Computed values

r²SCAN+rVV10 predicts that the neutral fluorine vacancy (V$_{\mathrm{F}}$) (site 3 of 3) in RbBeF$_{3}$ in P2$_{1}$2$_{1}$2$_{1}$ (calculated in a cell of 40 atoms) has a M$_{tot}$ per cell of 1 Bohr magnetons and a maximum spin magnetic moment on a single atom of 0.066 Bohr magnetons. LDA gives lithium replacing germanium (Li$_{\mathrm{Ge}}$) in rutile germanium oxide in P4$_{2}$/mnm (1-in-8 replacement) (remark: doubtful: the moment doesn't fit the electron count, so bands are partly filled on this k-mesh) a M$_{tot}$ per cell of 2.101 Bohr magnetons and a maximum spin magnetic moment on a single atom of 0.191 Bohr magnetons. r2SCAN gives copper replacing magnesium (Cu$_{\mathrm{Mg}}$) in MgCd$_{2}$HgS$_{4}$ in I$\bar{4}$2m (1-in-4 replacement) (remark: doubtful) a M$_{tot}$ per cell of 0.407 Bohr magnetons and a maximum spin magnetic moment on a single atom of 0.168 Bohr magnetons. r2SCAN gives chromium replacing nickel (Cr$_{\mathrm{Ni}}$) in Ni$_{2}$SiO$_{4}$ (dinickel orthosilicate) in Fd$\bar{3}$m (1-in-16 replacement) a M$_{tot}$ per cell of 32 Bohr magnetons and a maximum spin magnetic moment on a single atom of 2.555 Bohr magnetons. LDA gives a neutral oxygen self-interstitial (O$_{\mathrm{i}}$) in Y$_{2}$ZnMnO$_{6}$ in C2/m (calculated in a cell of 40 atoms) a M$_{tot}$ per cell of 14 Bohr magnetons and a maximum spin magnetic moment on a single atom of 2.861 Bohr magnetons. r2SCAN predicts that tellurium replacing bromine (Te$_{\mathrm{Br}}$) (site 2 of 2) in CaH$_{2}$PbO$_{2}$Br$_{2}$ in Cm (1-in-8 replacement) has a M$_{tot}$ per cell of 1 Bohr magnetons and a maximum spin magnetic moment on a single atom of 0.519 Bohr magnetons. MGGAC predicts that the neutral carbon vacancy (V$_{\mathrm{C}}$) in CsCO$_{3}$ in R$\bar{3}$c (calculated in a cell of 40 atoms) (remark: doubtful: the moment doesn't fit the electron count, so bands are partly filled on this k-mesh) has a M$_{tot}$ per cell of 4.723 Bohr magnetons and a maximum spin magnetic moment on a single atom of 0.281 Bohr magnetons. r²SCAN+D3(BJ)-ATM predicts that a neutral hydrogen interstitial defect (H$_{\mathrm{i}}$) in Sr$_{2}$SnS$_{3}$Se in Ama2 (calculated in a cell of 28 atoms) has a M$_{tot}$ per cell of 1 Bohr magnetons and a maximum spin magnetic moment on a single atom of 0.187 Bohr magnetons.